| Formula | Space group | System | Theory | Remark | Result |
|---|---|---|---|---|---|
| Σ13(510)[001] STGB in bcc Fe | - | - | r²SCAN | not checked against measurements; r2SCAN probably overstates its magnetism | work of separation relative to the crystal's relaxed free surfaces 3.61 J m⁻² |
| AlF* on Ir(111) | - | - | rev-vdW-DF2 | this method missed its lab check on binding energies | adsorption Gibbs free energy ΔG$_{ads}$(T, p) at T = 200 °C and p = 10 Pa, harmonic approximation -2.21 eV; adsorption Gibbs free energy ΔG$_{ads}$(T, p) at T = 300 °C and p = 10 Pa, harmonic approximation -1.98 eV; adsorption Gibbs free energy ΔG$_{ads}$(T, p) at T = 400 °C and p = 10 Pa, harmonic approximation -1.74 eV |
| ligand dissociation Co(CH$_{3}$C(O)CHC(CH$_{2}$)O)* → Co* + CH$_{3}$C(O)CHC(CH$_{2}$)O* on the mixed Al/Co-terminated (110) face of CoAl | - | - | harmonic transition-state theory on rev-vdW-DF2 | this method missed its lab check on barriers; the saddle has no imaginary mode on a rigid slab; the program warned about an electronic state | log10(k$_{1}$/s⁻¹), forward step, T = 200 °C 6.9; log10(k$_{1}$/s⁻¹), forward step, T = 300 °C 7.7; log10(k$_{1}$/s⁻¹), forward step, T = 400 °C 8.4 |
| single V atom on S-deficient freestanding monolayer 1T-HfS$_{2}$, with a closest pair of S atoms removed from the top and bottom surfaces | - | - | RPBE on r2SCAN+rVV10 geometries | the same calculation in r2SCAN+rVV10 missed its lab check | depth of the deepest binding site below the free-atom energy (positive if bound) 3.45 eV; penetration transition-state energy vs. free atom -1.71 eV; energy at the global minimum site vs. adatom on the pristine sheet -0.22 eV; energy of the penetration transition state referenced to the adatom on the pristine sheet 1.52 eV |
| amorphous SiO$_{2}$ with 4.1 OH per 100 Å² of surface | - | bis(acetylacetonato)dicarbonylruthenium adsorbed on a full inhibitor layer of bis(dimethylamino)dimethylsilane (bound by SiMe2(NMe2)2 + H* → SiC4H12N* + C2H7N; 2.1 per nm²), less one molecule per cell,, 1.45 nm² periodic slab model | transition-state theory on rev-vdW-DF2//r2SCAN+rVV10 | not checked against measurements; one patch of a glass that a learned potential made; the reference layer relaxed to a lower form; the slab has a lower form; with estimated vibrations | activation energy for molecular desorption from the Arrhenius equation at 250 °C 0.84 eV; decadic logarithm of the molecular desorption rate constant in s⁻¹ at 150 °C 8.7; decadic logarithm of the molecular desorption rate constant in s⁻¹ at 250 °C 10.6; decadic logarithm of the molecular desorption rate constant in s⁻¹ at 350 °C 11.9 |
| an O vacancy near the interface of amorphous Al2O3 on amorphous InGaZn4O7 | - | 1.0 Å into the amorphous InGaZn4O7 from interface 1, total charge +1, reaction: H in the O vacancy → the vacancy + H on a nearby anion | HISS + transition-state theory with a kT/h prefactor | one path at one site in one model; not checked against measurements | base-10 logarithm of the zero-point-corrected forward rate in s⁻¹ at 125 °C -11.5; base-10 logarithm of the zero-point-corrected forward rate in s⁻¹ at 400 °C -1.3; log10 of the backward rate constant in s⁻¹, including ZPE correction, at 125 °C -6.2; log10 of the backward rate constant in s⁻¹, including ZPE correction, at 400 °C 1.9 |
| isolated neutral K–Ca atom pair | - | lowest electronic state found, unrestricted calculation | scalar-relativistic r2SCAN | - | ⟨S²⟩ at 1.8 Å 0.78; ⟨S²⟩ at 2 Å 0.84; ⟨S²⟩ at 2.2 Å 0.88; ⟨S²⟩ at 2.4 Å 0.90; ⟨S²⟩ at 2.6 Å 0.92; ⟨S²⟩ at 2.8 Å 0.93 |
| the gas-phase dissociation RuH(CO)2 → Ru(CO)2 + H | - | - | CCSD(T)//ωB97X-D3(BJ) | not checked against measurements | D_0 2.55 eV |
| aqueous cleavage of the Si-B bond of SiH2(OH)-BH3⁻ (a cluster model of boron-doped silicon) by OH⁻ | - | microsolvated by 3 additional H2O, c(etchant) = 1 mol/L, direct path without an adduct | PBE0-D3(BJ)/SMD//B3LYP-D4 | this method missed its lab check; continuum solvation is poor at so high a charge | relative Gibbs energy of the pre-reactive complex (25 °C, separated reactants as zero) 22.8 kJ mol⁻¹; G$_{rel}$ of the first TS (H transfer) at 25 °C, referenced to the free reactants 150.1 kJ mol⁻¹; free energy of the intermediate before bond cleavage with respect to the isolated reactants at 25 °C 77.7 kJ mol⁻¹; Gibbs energy of the second transition state relative to the separated reactants (Si-O forms, Si-B breaks and H transfer, 25 °C) 95.4 kJ/mol; relative free energy of the product complex (PC) at 25 °C, with the sum of the isolated reactants set to zero -85.2 kJ mol⁻¹ |
| a-InGaZnO$_{4}$ at a low density of 5.24 g/cm³ | - | In atom (bonded to 5 O at 2.07 to 2.21 Å), pristine structure from quench run 2 | r²SCAN | such values missed their lab check, which had only other elements; a learned potential made the glass | C_Q (e²qQ/h) of ¹¹⁵In -101 MHz; EFG tensor asymmetry 0.34 |
| NiAl | Pm-3m | free-standing 0.61 nm diameter [110] nanowire, 10 atoms per repeat, as Al5Ni5 | r²SCAN | magnetic here, unlike the bulk, perhaps spuriously | average bond length change upon relaxation from the ideal cut -2.8 %; maximum wire width measured from nucleus to nucleus 4.7 angstrom |
| one Ag atom on free-standing monolayer 1H-MoS2 with one S vacancy in the upper face, at 4% biaxial tension | - | where it lands from above | r2SCAN+rVV10 | - | q$_{Bader}$(Ag) 0.07 e; Hirshfeld spin population of Ag, N↑ − N↓ 0.06 μ_B; net spin moment 1 μ_B; closest Ag–Mo distance 2.79 angstrom |
| F-terminated Si(100)-(2×1), one F per dimer atom | - | etch step (*Si)SiF3 + HF(g) → *SiH + SiF4(g) (HF breaking the last Si-Si back bond; once the site has reacted with 2 F2; Ge in place of one of the site's Si neighbours), in-plane supercell area: 1.18 nm2 | HSE06-D3(BJ)//r2SCAN+rVV10 | r2SCAN+rVV10 missed its lab check on barriers | forward activation barrier starting from the adsorbed reactant 1.50 eV; transition-state energy relative to the separated reactants 1.31 eV; reverse activation energy from the adsorbed products 2.95 eV; maximum energy climb along the path through desorption, from any state to a later one 1.50 eV |
| Ruddlesden-Popper Sr2TiO4 with 2 Al for Ti and 1 O vacancy in 4 formula units | - | lowest arrangement found, stress-free, space group Cmmm, the ideal Ruddlesden-Popper cell's axes a ≤ b | LDA | not checked against measurements | cell length a 3.814 angstrom; b-axis lattice constant 3.816 angstrom; c-axis lattice constant 12.195 angstrom; V$_{f}$.u. 88.74 Å^3; mean angle subtended at a shared anion by adjacent octahedral cations 180.0 deg |
| diamond-cubic germanium | Fd-3m | hydrogen in an interstitial position neighboring substitutional boron, at the measured lattice, charge 0, atom: B with 1 H at 1.31 Å and 3 Ge at 2.12 to 2.13 Å, part of the defect | PBEsol ΔSCF on r2SCAN geometries | such values missed their lab check, which had only other elements; one k-point can split like atoms by about 0.3 eV; less sure, as charge may have moved towards the hole | B 1s core-level binding energy shift relative to substitutional B on the Ge site in charge state -1 0.25 eV |
| 3C-SiC | F-43m | vacancy of C next to a vacancy of Si, in its lowest form at each charge | r²SCAN | not checked against measurements | trace of the relaxation volume tensor for q = +1, E$_{F}$ at the VBM 0.4 Å^3; relaxation volume in charge state +1 with the Fermi level at the conduction band minimum 0.0 Å^3; min. slope of formation energy vs. (001) biaxial tensile strain across orientational variants of the defect, q = +1, E$_{F}$ = VBM -26 meV/%; largest (most positive) strain derivative of the formation energy among defect orientations, (001) biaxial tension, charge state +1, Fermi level at the valence band maximum 1 meV/%; strain derivative of the defect formation energy for uniaxial stress along [110] (tensile strain positive), charge state +1, E$_{F}$ at the VBM, minimum over defect orientations -36 meV/%; max. dE_f/dε over orientations (uniaxial stress ∥ [110], tensile ε > 0, q = +1, E$_{F}$ = E$_{VBM}$) 37 meV/% |
| I atom transfer from adsorbed SiI$_{2}$OH to the Si-terminated (112) surface of tetragonal WSi$_{2}$, leaving SiIOH* | - | - | harmonic transition-state theory on optB88-vdW//rev-vdW-DF2 | the same calculation in rev-vdW-DF2 missed its lab check on barriers; the saddle has no imaginary mode on a rigid slab | log10(k$_{1}$/s⁻¹), forward step, T = 200 °C 12.3; log10(k$_{1}$/s⁻¹), forward step, T = 300 °C 12.3; log10(k$_{1}$/s⁻¹), forward step, T = 400 °C 12.3; log10(k$_{rev}$/s⁻¹) at 300 °C, per site at unit coverages 9.0 |
| gaseous LiBr⁺ | - | doublet, cation of: lithium bromide | ωB97X-D3(BJ) | - | zero-point vibrational energy 0.020 eV; harmonic frequency ω$_{e}$ 329 1/cm |
| elementary step Si(CH$_{3}$)(OC(CH$_{3}$)(CHC(CH$_{3}$)(O)))* → SiOC(CH$_{3}$)(CHC(CH$_{3}$)(O))* + CH$_{3}$* over Mo(110) | - | - | optB88-vdW//rev-vdW-DF2 | the same calculation in rev-vdW-DF2 missed its lab check | intrinsic activation energy of the surface step, from the adsorbed reactant 1.23 eV |
| aqueous cleavage of the In-O bond of In(OH)2(H2O)-OZn(OH)(H2O)2 (a cluster model of an oxide of In, Ga, Zn or Sn, such as IGZO or ITO) by HF2⁻ | - | 3 extra explicit H2O, [etchant] = 1 M, incoming ligand coordinates to the metal first | ωB97M-V/SMD//B3LYP-D4 | this method missed its lab check; includes the metal's uptake of water; the metal may hold too few waters; forms with a further bridge, which can be much lower, were left out | relative Gibbs energy of the pre-reactive complex (25 °C, separated reactants as zero) -19.2 kJ mol⁻¹; ΔG‡(TS1) vs. separated reactants (In–F formation, 25 °C) 0.7 kJ mol⁻¹; free-energy difference at 25 °C (first intermediate, with the bond intact and a non-water entering group attached to the metal, minus separated reactants) -36.4 kJ mol⁻¹; ΔG(separated reactants → transition state 2) for forming the In–F bond at 25 °C -16.7 kJ mol⁻¹; second-intermediate free energy referenced to the free reactants (bond not yet broken, entering group other than water bonded to the metal, 25 °C) -48.7 kJ mol⁻¹; free energy at 25 °C of the third activated complex (2 hydrogen transfers) with the separated reactants taken as zero -13.8 kJ mol⁻¹ |
| scandium-doped Hf$_{0.5}$Zr$_{0.5}$O$_{2}$ in the polar Pca2_1 phase, Sc on 6.25% of cation sites with compensating V_O on 1.56% of O sites | - | (001) film with ε$_{xx}$ = ε$_{yy}$ = +2% in the film plane, one Hf$_{15}$Zr$_{15}$Sc$_{2}$O$_{63}$ SQS supercell, homogeneous reversal, former spacer layers carrying the polarization afterwards and former polar layers acting as spacers | r2SCAN+rVV10 | - | volume per cation at the transition state 34.64 Å^3; calculated band gap (at the transition state) 3.99 eV |
| single Re atom on freestanding monolayer h-BN with a tetravacancy (one N and its three nearest neighbours missing) | - | - | rev-vdW-DF2 on r2SCAN+rVV10 geometries | the same calculation in r2SCAN+rVV10 missed its lab check | energy at the global minimum site vs. adatom on the pristine sheet -9.20 eV |
| RhCl(CO)$_{2}$* + Al* -> Rh(CO)$_{2}$* + AlCl* on Rh (211) | - | - | RPBE//rev-vdW-DF2 | this method puts whole depositions too far uphill | reaction energy E$_{rxn}$, non-interacting separate adsorbates -0.86 eV |
| isolated neutral Al–Ga atom pair | - | lowest state found, repulsive part of V(R), classical collision of moving Ga with stationary Al, lab-frame projectile energy | scalar-relativistic r2SCAN | not checked against measurements | nuclear stopping cross section at 358 eV 436 eV Å²; nuclear stopping cross section at 1075 eV 769 eV Å²; nuclear stopping cross section at 3584 eV 1270 eV Å²; nuclear stopping cross section at 10752 eV 1760 eV Å² |
| supported Au_6 cluster on bare θ-TaN(0001), Ta-terminated | - | unreacted with the surface | GGA-PBEsol | the same calculation in r2SCAN+rVV10 missed its lab check; a larger cell may hold a lower, longer shape | energy of the heaped or upright form less the flat-lying form 1.23 eV |
| Ti2N | P42/mnm | Mn on Ti's site | r²SCAN | not checked against measurements | solution energy of Mn relative to bulk Mn and bulk Ti 1.73 eV |
| interstitial H in amorphous In-Ga-O with an In/Ga atomic ratio of 1/5 | - | realization no. 4 of the 180-atom cell, electron chemical potential at the CBM, atomic reference ½H$_{2}$ | r²SCAN | a learned potential made the glass; the activation energy is too high, to judge by measurements | E$_{form}$,min + E$_{mig}$ (long-range), charge +1 0.70 eV |
| splitting of SiBrN(CH$_{3}$)$_{2}$* into N(CH$_{3}$)$_{2}$* and SiBr* on the NbSi$_{2}$(10-12) surface with silicon as the outermost layer | - | - | rev-vdW-DF2 | not checked against measurements | reaction energy E$_{rxn}$, non-interacting separate adsorbates -0.36 eV |
| α-gallium nitride | - | substitutional phosphorus on the nitrogen site | DD-RSH-CAM | this charge state isn't settled | d$_{NN}$(P–Ga) at q = 0 2.19 angstrom; P off-site displacement, q = 0 0.04 angstrom |
| a-WO$_{3}$ with 4.1 OH/nm² (W native oxide model) | - | reaction O-H* + MoO2Cl2 → O-MoO2Cl* + HCl at a full inhibitor layer of acetic acid (bound by AcOH + OH* → C2H3O2* + H2O; 3.4 per nm²), less one molecule per cell,, in-plane cell area 1.46 nm², pressure of the gas 10 Pa | transition-state theory on HSE06-D3(BJ)//r2SCAN+rVV10 | not checked against measurements; one patch of a glass that a learned potential made; with estimated vibrations | Arrhenius parameter E$_{a}$ for the rate constant from the adsorbed state at 400 °C 1.14 eV; decadic logarithm of the rate coefficient in s⁻¹ for reaction out of the adsorbed state at 400 °C 4.7; lg(k$_{rev}$/s⁻¹), T = 400 °C 10.8; log10 γ (γ = reaction probability per collision) at 400 °C -5.5 |
| molybdenum phosphide | P-6m2 | isolated 1.12 nm thick (10-10) slab, 8 atomic planes, asymmetric terminations, P-terminated upper surface with an ordered array of 9.7 Cl adatoms per nm², 300 K, current parallel to [0001] | PBEsol on rescaled r2SCAN geometries | not checked against measurements; the adsorbed atoms are so close that they probably repel and overlap | G$_{ball}$/W (ΔE$_{F}$ = -0.2 eV) 10.1 G₀/nm; G$_{ball}$/W (ΔE$_{F}$ = -0.1 eV) 7.74 G₀/nm; G$_{ball}$/W (ΔE$_{F}$ = +0.1 eV) 7.48 G₀/nm; G$_{ball}$/W (ΔE$_{F}$ = +0.2 eV) 8.14 G₀/nm |
| beta-Si3N4 | P63/m | As on Si's site, charge 0, spin 1/2, about Cs symmetry, nucleus: Si with 4 N at 1.68 to 1.73 Å, 3.02 Å from the atom with the most spin, mean of 2 alike | HSE | this charge is never the stable one | spin-up minus spin-down electron count in the atom's Voronoi cell 0.023 electrons; s-projected spin magnetization within the atom's PAW sphere 0.002 electrons; integrated p spin density inside the atomic PAW sphere 0.006 electrons; d-projected spin magnetization within the atom's PAW sphere 0.008 electrons |